First-principles data

optB86b-vdW predicts that Sn_{Al} (site 1 of 4) in ordered Sr0.75Ca0.25Al2 in P3m1 (on 1 of 24 sublattice sites) has a DOS within ~0.4 eV of EF of 0.499 states/eV per atom.
GAM predicts that Hf_{Lu} in M'-lutetium tantalate (on 1 of 4 sublattice sites) has a total magnetization of the cell of 0.999 μB and a largest local spin magnetic moment μ_spin of 0.642 μB.
LDA gives Hf4Nb2C3N3 in P2/m a DOS within ~0.4 eV of EF of 0.278 states/eV per atom.
MGGAC gives Ca_{Mg} in MgCe2Cu2 in P4/mbm (on 1 of 6 sublattice sites) a spin polarisation of the electronic states near the Fermi level of 24.59 %.
r2SCAN gives ordered InP0.6As0.4 (100) in C2 (t_film = 9.4 Å) an E_vac − E_VBM of 4.75 eV.
PBEsol predicts that La4RhIn (001) in C2/c (t_film = 11.2 Å) has a DOS within ~0.2 eV of EF of 1.180 states/eV per atom.
MACE-MPA-0 (machine-learned potential) gives V_{Cd}^0 (site 2 of 3) in Cd3HgSe3Te in P3m1 (relative to the pure elements, supercell of 32 atoms) a formation energy E_f of 1.95 eV.
r²SCAN+D3(BJ) predicts that LiTlCl4 in C2/m has a cell volume per atom of 24.0 Å3/atom.
PBEsol predicts that Cu_{Si} (site 2 of 3) in HP2-silicon disulfide in P21/c (on 1 of 12 sublattice sites) (remark: doubtful) has a total magnetization of the cell of 0.110 μB and a largest local spin magnetic moment μ_spin of 0.022 μB.
mTASK gives UCuBi2 (100) in P4/nmm (t_film = 4.5 Å) (remark: not the ground state) an electron work function of 3.71 eV.
PBEsol predicts that Ta_{La} in LaAu5 in P6/mmm (on 1 of 6 sublattice sites) has a DOS within ~0.4 eV of EF of 0.515 states/eV per atom.
HSE06 predicts that Cu2CdGeSeS3 in Cm has a median optical transition energy of 5.687 eV.